First-principles data

Q: What does SevenNet-0+D3(BJ) (machine-learned potential) give for the (100) surface plane of calcium copper fluoride Ca2CuF8 [C2/m] (8.9 Å thick)?
A: The surface formation energy is 0.61 J/m2.

Task: estimate the TM result for the AlGeP (11-20) surface [P3m1] (7.8 Å thick) (remark: doubtful: it includes the strain energy of another functional's geometry).
Answer: surface formation energy 1.05 J/m2

Q: What does SevenNet-l3i5 (machine-learned potential) give for the (11-20) surface plane of vanadium chromium aluminum carbide V3CrAl2C2 [P3m1] (4.3 Å thick)?
A: The surface formation energy is 2.63 J/m2.

Task: estimate the DFT (PBEsol) result for the (0001) surface plane of Pd-Ni-Sn compound PdNi2Sn4 [R-3m] (8.9 Å thick).
Answer: surface formation energy 0.96 J/m2